First-principles data

Q: What does r2SCAN+U give for BiMn2ScO6 (R3)?
A: The energy above the ground-state hull is 74 meV per atom, the volumetric mass density is 6.52 g/cm^3 and the E_form (SOC) is -2.228 eV atom⁻¹.

Task: estimate the r2SCAN result for Ga4K2O7 (P-31m).
Answer: energy above the ground-state hull 0.0 meV per atom, cohesive energy (E_coh) 4.60 eV atom⁻¹ and volumetric mass density 5.04 g/cm^3